La2O2Te (#139) by the study of doping limits (r²SCAN+rVV10, against HSE06's band edges) -> p-type Fermi level limit above E_v -0.40 eV, n-type doping limit below the conduction band minimum -0.86 eV
ordered SrHf0.5Ti0.5O3 (#7) by the study of doping limits (r²SCAN, against HSE06's band edges) -> p-type Fermi level limit above E_v 1.30 eV, n-type doping limit below the conduction band minimum -0.76 eV
ordered K1.5Na0.5HfTe3 (#12) by the study of doping limits (r²SCAN+rVV10, against HSE06's band edges) -> p-type Fermi level limit above E_v 0.01 eV, n-type doping limit below the conduction band minimum -0.04 eV
Ga10Ge3P16Zn3 (#218) by the study of doping limits (r²SCAN, against HSE06's band edges) -> p-type Fermi level limit above E_v 0.28 eV, n-type doping limit below the conduction band minimum 0.72 eV, minimum of the electron and hole doping limits 0.28 eV
As2CaIn2 (#194) by the study of doping limits (r²SCAN, against HSE06's band edges) -> p-type Fermi level limit above E_v -1.18 eV, n-type doping limit below the conduction band minimum -0.26 eV
Al3LiNaSbTe4 (#1) by the study of doping limits (r²SCAN+rVV10, against HSE06's band edges) -> p-type Fermi level limit above E_v 0.96 eV, n-type doping limit below the conduction band minimum 0.94 eV, minimum of the electron and hole doping limits 0.94 eV
AuRb3Se2 (#167) by the study of doping limits (r²SCAN+rVV10, against HSE06's band edges) -> p-type Fermi level limit above E_v -0.04 eV, n-type doping limit below the conduction band minimum 0.27 eV
CdSb2O6 (P-31m) by the study of doping limits (r²SCAN+rVV10, against HSE06's band edges) -> p-type Fermi level limit above E_v 1.68 eV, n-type doping limit below the conduction band minimum -1.09 eV
GeS2 (I-42d) by the study of doping limits (r²SCAN, against HSE06's band edges) -> p-type Fermi level limit above E_v 0.20 eV, n-type doping limit below the conduction band minimum 0.48 eV
FeSi-type OsSi (#198) by the study of doping limits (r²SCAN, against HSE06's band edges) -> p-type Fermi level limit above E_v -0.85 eV, n-type doping limit below the conduction band minimum 0.37 eV
Ag3As3Ga2O12 (#230) by the study of doping limits (r²SCAN, against HSE06's band edges) -> p-type Fermi level limit above E_v 0.38 eV, n-type doping limit below the conduction band minimum 0.61 eV
BaMg2Sb2 (#164) by the study of doping limits (r²SCAN+rVV10, against HSE06's band edges) -> p-type Fermi level limit above E_v -0.15 eV, n-type doping limit below the conduction band minimum -0.54 eV
ordered HfTe0.5S1.5 (#164) by the study of doping limits (r²SCAN+rVV10, against HSE06's band edges) -> p-type Fermi level limit above E_v 0.26 eV, n-type doping limit below the conduction band minimum -1.31 eV
ordered Mg0.25Cd0.25Zn0.5Se (#82) by the study of doping limits (r²SCAN, against HSE06's band edges) -> p-type Fermi level limit above E_v -0.10 eV, n-type doping limit below the conduction band minimum -0.29 eV, higher of the two doping limits, each measured into the gap from its band edge -0.10 eV
wurtsalt ZnZrN2 (P3m1) by the study of doping limits (r²SCAN, against HSE06's band edges) -> p-type Fermi level limit above E_v 1.19 eV, n-type doping limit below the conduction band minimum 1.01 eV, minimum of the electron and hole doping limits 1.01 eV
Ba2O2TeZn (#127) by the study of doping limits (r²SCAN, against HSE06's band edges) -> p-type Fermi level limit above E_v 0.29 eV, n-type doping limit below the conduction band minimum 0.56 eV